First-principles data

the reaction CH3* → CH2* + H* on Ru(10-11) | harmonic transition-state theory on optB88-vdW//rev-vdW-DF2 (remark: the same calculation in rev-vdW-DF2 missed its lab check on barriers) | log10 of the forward rate constant in s⁻¹ at 200 °C 8.9 | log10 of the forward rate constant in s⁻¹ at 300 °C 9.6 | log10 of the forward rate constant in s⁻¹ at 400 °C 10.1 | base-10 logarithm of the per-site reverse rate constant in s⁻¹ at 300 °C and unit coverages 7.0
Al(CH₃)₂Cl/γ-TiAl(110) (Al-terminated) | RPBE//rev-vdW-DF2 (remark: the same calculation in rev-vdW-DF2 missed its lab check) | adsorption energy E_ads (negative = bound) -0.50 eV | formation energy referenced to solid Al and gas-phase CH₄, HCl and H₂ -0.25 eV
the reaction Hf(N(CH3)2)* → Hf* + N(CH3)2* on Si-terminated HfSi(210) (axes b < c < a) | r2SCAN+rVV10//rev-vdW-DF2 (remark: the same calculation in rev-vdW-DF2 missed its lab check) | activation barrier relative to the adsorbed reactant 1.63 eV
zinc-blende boron arsenide, V_B, charge state -3 | DFT (PBEsol) (remark: from a small supercell, whose images affect the defect strongly; a lower structure may have been missed; this charge state may not be the stable one) | vacancy–As distance (4 nearest As atoms) 1.94 Å
electron-induced dipolar dissociation of gaseous SiH₃(NC₄H₈) into H⁻ and SiH₂(NC₄H₈)⁺, ligand: pyrrolidino | PBE0-D3(BJ)//ωB97X-D3(BJ) (remark: not checked against measurements) | reaction threshold energy from thermochemistry at 0 K 9.22 eV
bare (110) face of NiAl, reaction aniline → NHPh* + H* (by N-H scission), simulation cell cross-section 0.92 nm² | RPBE//r2SCAN+rVV10 (remark: not checked against measurements) | adsorbed-product state energy with respect to the isolated reactants 0.38 eV
(101) surface of α-cristobalite SiO₂ with a single-silanol density of 4.9 nm⁻², O atom (in C9H17HfN2O3; bonded to 2 O) of the adsorbed product of the step O-Hf(C5H5)(NMe2)2* + O3 → O-Hf(NMe2)2(C5H5O3)* (earlier: HfCp(NMe2)3 binds at O-H and loses NMe2 as HNMe2), adsorption density 0.61 nm⁻² | HSE06 ΔSCF on r2SCAN+rVV10 geometries (remark: its lab check passed, but had no case like this; the product may have lower forms; less sure, as electrons probably drifted into a level that the hole pulls down) | O 1s core ionization energy (relative to the vacuum level of the surface with no adsorbate, calibrated using one experimental peak) 540.23 eV | ΔEB(O 1s) relative to the substrate line 2.28 eV
zinc-blende Ge₀.₅Si₀.₅, vanadium atom occupying a Si lattice site, ordered approximant, q = -1 defect with 2 unpaired e⁻, free-carrier scattering not included | r2SCAN + T-matrix and Boltzmann transport (remark: this method missed its lab check on dopants that give free carriers; leaves out scattering by the defect's spin or reorientation; the real, disordered material conducts heat much less well) | concentration of defects at which the phonon thermal conductivity at 300 K falls by 10% 3.4e+18 per cm³ | concentration of defects at which the phonon thermal conductivity at 300 K falls by 50% 5.5e+19 per cm³
Si at a Ni site of the [001] Σ5 (210) symmetric tilt grain boundary in C1 (CaF2-type) NiSi₂, Γ = 1/1.30 nm⁻² (antisite atoms) | DFT (PBEsol) (remark: not checked against measurements; the fracture surfaces are metastable; the cut leaves faces that lie above the crystal's plain ones) | Rice-Wang strengthening energy per antisite atom (positive = strengthening, negative = embrittling), antisite atom at its most stable site on either fracture surface -0.88 eV
*CHCHCHCHCHO → *CHCHCCHCHO + *H over Cu(111) | rev-vdW-DF2 (remark: not checked against measurements) | ΔE of reaction with adsorbates at infinite separation 0.44 eV
clean (111) facet of Pt, MoO2Br2 adsorbed, simulation cell cross-section 1.07 nm² | optB88-vdW//r2SCAN+rVV10 (remark: not checked against measurements; its electronic state is in doubt; the adsorbed molecule has a nearly broken bond) | E_ads of the molecule (negative = bound) -1.58 eV
Mo₃Al (Pm-3n), point defect Alᵢ | RPBE + defect scattering theory (remark: not checked against measurements; a host atom left its site as it relaxed; another form may be the real one) | residual resistivity per atomic percent in the dilute limit 52.2 μΩ cm per at.%
aqueous cleavage of the Si-O bond of Si(OH)2-O in the ring Si(OH)2O(Si(OH)2O)2 (a cluster model of strained SiO2) by HF, with 3 extra explicit water molecules and 1 M etchant, via an associative route | ωB97M-V/SMD//B3LYP-D4 (remark: this method missed its lab check) | Gibbs energy of activation at 25 °C taken as the largest increase from the reactants or any preceding minimum 45.8 kJ mol⁻¹ | base-10 logarithm of the per-bond Eyring rate in s⁻¹ at 25 °C and an etchant concentration of 1 mol L⁻¹ 4.8 | log10 of the bimolecular Eyring rate constant per bond (L mol⁻¹ s⁻¹, 25 °C, dilute limit) 4.8
ordered Mg₀.₇₅Hg₀.₂₅ (R32) | r2SCAN meta-GGA | unit-cell parameter a referred to hexagonal axes 8.257 Å | c (hexagonal axes) 26.306 Å
gaseous As(O)H, name: hydridooxoarsenic | ωB97M-V//ωB97X-D3(BJ) (remark: not checked against measurements) | vertical ionization energy 10.05 eV | ionization energy (adiabatic, cation rearranged) 8.04 eV | vertical EA 1.17 eV | adiabatic electron affinity (EA_a) 1.31 eV | vertical detachment energy of the anion 1.40 eV
amorphous indium gallium zinc oxide with an atomic ratio of In:Ga:Zn = 3:1:1, Zn atom (bonded to 4 O; 2.35 Å from the defect) at interstitial H (charge -1; as a hydroxyl; nearest metals Zn at 2.3 Å, Zn at 2.5 Å, In at 2.5 Å, In at 2.8 Å and Ga at 3.0 Å) | r2SCAN meta-GGA (remark: such values missed their lab check; a learned potential made the glass; metals trap two of the electrons, and in HSE06 such forms are almost never as stable as charge +1; includes a lasting rearrangement of the glass) | C_Q (e²qQ/h) of ⁶⁷Zn 33.8 MHz | asymmetry parameter of the nuclear quadrupole interaction 0.56